Calculated properties

| compound | symmetry | system | observed | method | result |
|---|---|---|---|---|---|
| SiC₃ | P-4m2 | +3% biaxial strain parallel to (001) | - | PBEsol | cell volume per atom 8.3 Å³/atom |
| Na₁₂In₂CuAgO₈ | Amm2 | - | - | r2SCAN | enthalpy of formation -1.16 eV/atom |
| Au₃Mg | Pm-3m | - | - | PBE | bulk modulus B0 111 GPa |
| SnPb₂SeTe₂ | P-3m1 | uniaxially strained by +1.2% along [11-20] | - | PBEsol | cell volume per atom 31.1 Å³/atom |
| AlB2N3 | Cm | +1.2% biaxial strain in the (001) plane | - | HSE06@PBE | computed smallest valence-to-conduction band gap at the same k-point 4.661 eV |
| Fe4Co3 | R3 | at 10 GPa | - | PBE | cell volume per atom 10.9 Å³/atom |
| Al₂SeS | P-6m2 | - | - | PET-OMAD-S+D3(BJ) (machine-learned potential) | enthalpy of formation -0.74 eV/atom |
| Ta₂C | P-31m | - | Ta2C (hexagonal): band gap 0 eV (metallic, no gap) | WC | computed electronic band gap 0.00 eV |